TiTaS<sub>4</sub> (#10)
functional: r2SCAN+rVV10
current spin polarization (I<sub>maj</sub> − I<sub>min</sub>)/(I<sub>maj</sub> + I<sub>min</sub>): 0.00 %
r.m.s. velocity on the Fermi surface: 5.07 10⁵ m/s
lowest intraband plasma frequency over all polarization directions: 1.24 eV
ρλ figure of merit: 20.2 10⁻¹⁶ Ω m²
product of bulk resistivity and mean free path along the most favourable axis: 12.8 10⁻¹⁶ Ω m²
resistivity times electron mean free path along the axis where the product is largest: 156.9 10⁻¹⁶ Ω m²

Po<sub>3</sub>Se<sub>4</sub> (#166)
functional: r2SCAN+rVV10
current spin polarization (I<sub>maj</sub> − I<sub>min</sub>)/(I<sub>maj</sub> + I<sub>min</sub>): 0.00 %
r.m.s. velocity on the Fermi surface: 9.22 10⁵ m/s
lowest intraband plasma frequency over all polarization directions: 4.83 eV
ρλ figure of merit: 10.5 10⁻¹⁶ Ω m²
product of bulk resistivity and mean free path along the most favourable axis: 8.7 10⁻¹⁶ Ω m²
resistivity times electron mean free path along the axis where the product is largest: 17.7 10⁻¹⁶ Ω m²

SbTe<sub>4</sub> (#11)
functional: r²SCAN
current spin polarization (I<sub>maj</sub> − I<sub>min</sub>)/(I<sub>maj</sub> + I<sub>min</sub>): 0.00 %
lowest intraband plasma frequency over all polarization directions: 2.53 eV
maximum plasma frequency over all directions: 6.85 eV
ρλ figure of merit: 19.1 10⁻¹⁶ Ω m²
product of bulk resistivity and mean free path along the most favourable axis: 12.6 10⁻¹⁶ Ω m²
resistivity times electron mean free path along the axis where the product is largest: 61.5 10⁻¹⁶ Ω m²

Sc4Se3S2 (R-3m)
functional: r2SCAN+rVV10
current spin polarization (I<sub>maj</sub> − I<sub>min</sub>)/(I<sub>maj</sub> + I<sub>min</sub>): 0.00 %
r.m.s. velocity on the Fermi surface: 3.35 10⁵ m/s
lowest intraband plasma frequency over all polarization directions: 1.03 eV
ρλ figure of merit: 35.8 10⁻¹⁶ Ω m²
product of bulk resistivity and mean free path along the most favourable axis: 26.5 10⁻¹⁶ Ω m²
resistivity times electron mean free path along the axis where the product is largest: 117.5 10⁻¹⁶ Ω m²

cubic perovskite BaNbO3 (Pm-3m)
functional: r²SCAN
current spin polarization (I<sub>maj</sub> − I<sub>min</sub>)/(I<sub>maj</sub> + I<sub>min</sub>): 0.00 %
lowest intraband plasma frequency over all polarization directions: 4.69 eV
maximum plasma frequency over all directions: 4.69 eV
ρλ figure of merit: 15.2 10⁻¹⁶ Ω m²
product of bulk resistivity and mean free path along the most favourable axis: 15.2 10⁻¹⁶ Ω m²
resistivity times electron mean free path along the axis where the product is largest: 15.2 10⁻¹⁶ Ω m²

InNb<sub>3</sub>S<sub>6</sub> (#182)
functional: r²SCAN
current spin polarization (I<sub>maj</sub> − I<sub>min</sub>)/(I<sub>maj</sub> + I<sub>min</sub>): 0.00 %
lowest intraband plasma frequency over all polarization directions: 2.03 eV
maximum plasma frequency over all directions: 2.10 eV
ρλ figure of merit: 39.5 10⁻¹⁶ Ω m²
product of bulk resistivity and mean free path along the most favourable axis: 39.2 10⁻¹⁶ Ω m²
resistivity times electron mean free path along the axis where the product is largest: 39.7 10⁻¹⁶ Ω m²

KHfSb (P4/nmm)
functional: r²SCAN
current spin polarization (I<sub>maj</sub> − I<sub>min</sub>)/(I<sub>maj</sub> + I<sub>min</sub>): 0.00 %
lowest intraband plasma frequency over all polarization directions: 0.23 eV
maximum plasma frequency over all directions: 1.95 eV
ρλ figure of merit: 56.0 10⁻¹⁶ Ω m²
product of bulk resistivity and mean free path along the most favourable axis: 37.8 10⁻¹⁶ Ω m²
r.m.s. velocity on the Fermi surface: 2.38 10⁵ m/s

ZnGaAl2 (R3m)
functional: r2SCAN+rVV10
current spin polarization (I<sub>maj</sub> − I<sub>min</sub>)/(I<sub>maj</sub> + I<sub>min</sub>): 0.00 %
r.m.s. velocity on the Fermi surface: 14.36 10⁵ m/s
lowest intraband plasma frequency over all polarization directions: 10.89 eV
ρλ figure of merit: 6.2 10⁻¹⁶ Ω m²
product of bulk resistivity and mean free path along the most favourable axis: 6.1 10⁻¹⁶ Ω m²
resistivity times electron mean free path along the axis where the product is largest: 6.3 10⁻¹⁶ Ω m²

Sc3HfN4 (I4/mmm)
functional: r²SCAN
current spin polarization (I<sub>maj</sub> − I<sub>min</sub>)/(I<sub>maj</sub> + I<sub>min</sub>): 0.00 %
lowest intraband plasma frequency over all polarization directions: 4.74 eV
maximum plasma frequency over all directions: 5.25 eV
ρλ figure of merit: 16.7 10⁻¹⁶ Ω m²
product of bulk resistivity and mean free path along the most favourable axis: 15.9 10⁻¹⁶ Ω m²
resistivity times electron mean free path along the axis where the product is largest: 18.7 10⁻¹⁶ Ω m²

Mo<sub>2</sub>As (#129)
functional: r²SCAN
current spin polarization (I<sub>maj</sub> − I<sub>min</sub>)/(I<sub>maj</sub> + I<sub>min</sub>): 0.00 %
lowest intraband plasma frequency over all polarization directions: 0.67 eV
maximum plasma frequency over all directions: 2.98 eV
ρλ figure of merit: 31.6 10⁻¹⁶ Ω m²
product of bulk resistivity and mean free path along the most favourable axis: 21.9 10⁻¹⁶ Ω m²
resistivity times electron mean free path along the axis where the product is largest: 279.9 10⁻¹⁶ Ω m²

MgTi<sub>4</sub>S<sub>7</sub> (#164)
functional: r2SCAN+rVV10
current spin polarization (I<sub>maj</sub> − I<sub>min</sub>)/(I<sub>maj</sub> + I<sub>min</sub>): 0.00 %
r.m.s. velocity on the Fermi surface: 2.18 10⁵ m/s
lowest intraband plasma frequency over all polarization directions: 0.01 eV
ρλ figure of merit: 44.7 10⁻¹⁶ Ω m²
product of bulk resistivity and mean free path along the most favourable axis: 29.8 10⁻¹⁶ Ω m²
ħω_p,a: 1.95 eV

ZnInN2 (I-42d)
functional: r2SCAN+rVV10
current spin polarization (I<sub>maj</sub> − I<sub>min</sub>)/(I<sub>maj</sub> + I<sub>min</sub>): 0.00 %
r.m.s. velocity on the Fermi surface: 3.98 10⁵ m/s
lowest intraband plasma frequency over all polarization directions: 4.17 eV
ρλ figure of merit: 11.4 10⁻¹⁶ Ω m²
product of bulk resistivity and mean free path along the most favourable axis: 11.0 10⁻¹⁶ Ω m²
resistivity times electron mean free path along the axis where the product is largest: 11.6 10⁻¹⁶ Ω m²

Mg2IrSn (P63/mmc)
functional: r²SCAN
current spin polarization (I<sub>maj</sub> − I<sub>min</sub>)/(I<sub>maj</sub> + I<sub>min</sub>): 0.00 %
lowest intraband plasma frequency over all polarization directions: 2.39 eV
maximum plasma frequency over all directions: 5.67 eV
ρλ figure of merit: 15.9 10⁻¹⁶ Ω m²
product of bulk resistivity and mean free path along the most favourable axis: 12.4 10⁻¹⁶ Ω m²
resistivity times electron mean free path along the axis where the product is largest: 37.0 10⁻¹⁶ Ω m²

Sn3SbAs2 (P-3m1)
functional: r2SCAN+rVV10
current spin polarization (I<sub>maj</sub> − I<sub>min</sub>)/(I<sub>maj</sub> + I<sub>min</sub>): 0.00 %
r.m.s. velocity on the Fermi surface: 13.86 10⁵ m/s
lowest intraband plasma frequency over all polarization directions: 7.77 eV
ρλ figure of merit: 11.4 10⁻¹⁶ Ω m²
product of bulk resistivity and mean free path along the most favourable axis: 11.0 10⁻¹⁶ Ω m²
resistivity times electron mean free path along the axis where the product is largest: 11.6 10⁻¹⁶ Ω m²

BiCdIn<sub>2</sub>O<sub>6</sub> (#146)
functional: r²SCAN
current spin polarization (I<sub>maj</sub> − I<sub>min</sub>)/(I<sub>maj</sub> + I<sub>min</sub>): -48 %
lowest intraband plasma frequency over all polarization directions: 1.35 eV
maximum plasma frequency over all directions: 1.40 eV
ρλ figure of merit: 62.2 10⁻¹⁶ Ω m²
product of bulk resistivity and mean free path along the most favourable axis: 54.6 10⁻¹⁶ Ω m²
resistivity times electron mean free path along the axis where the product is largest: 66.8 10⁻¹⁶ Ω m²

CrB-type NiB
functional: r²SCAN
current spin polarization (I<sub>maj</sub> − I<sub>min</sub>)/(I<sub>maj</sub> + I<sub>min</sub>): 0.00 %
lowest intraband plasma frequency over all polarization directions: 4.30 eV
maximum plasma frequency over all directions: 5.72 eV
ρλ figure of merit: 10.9 10⁻¹⁶ Ω m²
product of bulk resistivity and mean free path along the most favourable axis: 8.7 10⁻¹⁶ Ω m²
resistivity times electron mean free path along the axis where the product is largest: 14.3 10⁻¹⁶ Ω m²